Calculated properties

At the DFT-r2SCAN level, Hf5Al6C9 (space group P-3m1, No. 164) shows a volumetric mass density of 8.17 g/cm^3, a formation energy with respect to competing phases of 20 meV/atom, a crystal binding energy relative to isolated atoms of 6.75 eV atom⁻¹ and a Fermi-level density of states of 0.08 per eV per atom. According to DFT-r2SCAN, Sr3Nb3Mo4S14F3 (space group P1) has a volumetric mass density of 4.39 g/cm^3, a formation energy with respect to competing phases of 26 meV/atom and a crystal binding energy relative to isolated atoms of 5.13 eV atom⁻¹. At the r2SCAN+rVV10 level, selenium dioxide (space group P63/m, No. 176) shows a volumetric mass density of 3.80 g/cm^3, a formation energy with respect to competing phases of 43 meV/atom and a crystal binding energy relative to isolated atoms of 3.51 eV atom⁻¹. As measured, SeO2 (downeyite, P42/mbc) has a density of 4.15 g/cm³. According to r2SCAN+rVV10, ScBeSi (space group P63/mmc) has a volumetric mass density of 3.03 g/cm^3, a formation energy with respect to competing phases of -23 meV/atom, a crystal binding energy relative to isolated atoms of 4.95 eV atom⁻¹ and a Fermi-level density of states of 0.43 per eV per atom. At the DFT-r2SCAN level, Sc4NbOs4Rh (space group P4/m, No. 83) shows a volumetric mass density of 11.54 g/cm^3, a formation energy with respect to competing phases of 6 meV/atom, a crystal binding energy relative to isolated atoms of 6.65 eV atom⁻¹ and a Fermi-level density of states of 0.40 per eV per atom. At the DFT-r2SCAN level, Fe2CoP6 (space group P-1) shows a volumetric mass density of 5.18 g/cm^3 and a crystal binding energy relative to isolated atoms of 4.27 eV atom⁻¹. At the r2SCAN+rVV10 level, niobium dioxide (space group I41/a, No. 88) shows a volumetric mass density of 5.94 g/cm^3, a formation energy with respect to competing phases of -41 meV/atom and a crystal binding energy relative to isolated atoms of 6.97 eV atom⁻¹. Experimentally, NbO2 (tetragonal, I41/a) has a density of 5.9 g/cm³ (theoretical density) and a cohesive energy of 6.9272 eV per atom (0 K). According to DFT-r2SCAN, YTcB2 (space group Pnma, No. 62) has a volumetric mass density of 6.85 g/cm^3, a formation energy with respect to competing phases of -31 meV/atom, a crystal binding energy relative to isolated atoms of 6.30 eV atom⁻¹ and a Fermi-level density of states of 0.11 per eV per atom. At the DFT-r2SCAN level, B7O3N5 (space group R3m) shows a volumetric mass density of 3.46 g/cm^3, a formation energy with respect to competing phases of 183 meV/atom and a crystal binding energy relative to isolated atoms of 6.64 eV atom⁻¹. At the r2SCAN+D4 level, lithium monophosphide (space group P3221, No. 154) shows a volumetric mass density of 1.97 g/cm^3 and a formation energy with respect to competing phases of 142 meV/atom. In the lab, LiP (LiAs type, P21/c) shows a density of 2.022 g/cm³ (single crystal, X-ray density, X-ray diffraction). According to DFT-r2SCAN, RbKMgSb (space group P4/nmm, No. 129) has a volumetric mass density of 2.62 g/cm^3 and a crystal binding energy relative to isolated atoms of 1.98 eV atom⁻¹. According to DFT-r2SCAN, Ca2Zr7O16 (space group P-1) has a volumetric mass density of 5.18 g/cm^3, a formation energy with respect to competing phases of 63 meV/atom and a crystal binding energy relative to isolated atoms of 7.20 eV atom⁻¹.